crystal & system & method & remark & ΔP$_{iso}$, saddle minus orientation-averaged ground state, positive when expanding the crystal [eV] \\
\hline
GaP & copper interstitial migration, path: the lowest for long-range travel, charge +1 & HSE06 & not checked against measurements & -0.40 \\